DFT results

m-hafnium dioxide, interstitial molybdenum (Mo<sub>i</sub>), charge -3, spin 1/2, about C1 symmetry, nucleus: O with 4 Hf at 2.11 to 2.25 Å, 3.63 Å from the atom with the most spin
functional: hybrid DFT (HSE06)
remark: this charge is never the stable one
¹⁷O HFC principal value A<sub>ii</sub> (lowest in magnitude): -6.46 MHz
principal component of A(¹⁷O) with the second-largest magnitude: -6.61 MHz
¹⁷O A-tensor eigenvalue of largest magnitude: -14.1 MHz
core spin-polarisation contribution to A<sub>iso</sub>(¹⁷O): 1.52 MHz

α-quartz silicon dioxide, iron replacing silicon (Fe<sub>Si</sub>), charge -2, spin 2, about C2 symmetry, nucleus: O with 2 Si at 1.59 to 1.63 Å, 4.44 Å from the atom with the most spin, mean of 2 alike
functional: hybrid DFT (HSE06)
¹⁷O HFC principal value A<sub>ii</sub> (lowest in magnitude): -0.59 MHz
principal component of A(¹⁷O) with the second-largest magnitude: -0.61 MHz
¹⁷O A-tensor eigenvalue of largest magnitude: -1.06 MHz
core spin-polarisation contribution to A<sub>iso</sub>(¹⁷O): 0.02 MHz

alpha-aluminium oxide (space group #167), germanium replacing aluminum (Ge<sub>Al</sub>), charge 0, spin 1/2, about C3 symmetry, nucleus: O with 3 Al at 1.84 to 1.96 Å and 1 Ge at 1.97 Å, 1.97 Å from the atom with the most spin, mean of 3 alike
functional: hybrid DFT (HSE06)
remark: this charge is never the stable one
¹⁷O HFC principal value A<sub>ii</sub> (lowest in magnitude): -116 MHz
principal component of A(¹⁷O) with the second-largest magnitude: -116 MHz
¹⁷O A-tensor eigenvalue of largest magnitude: -177 MHz
core spin-polarisation contribution to A<sub>iso</sub>(¹⁷O): 14.9 MHz